Calculated properties

Task: estimate the HSE06 result for BiCuS2(100) surface (Fdd2) (7.6-Å-thick slab).
Answer: calculated bandgap 1.62 eV
As measured, bulk BiCuS2 (Pnma) has a band gap of 1.65 eV (approximate value).

Task: estimate the LDA result for the neutral V_Mg defect (site 2 of 3) in Mg5Sr (P4/mmm) (54-atom simulation cell, Mg-rich chemical potentials) (remark: doubtful: it includes the strain energy of another functional's geometry).
Answer: formation energy 0.71 eV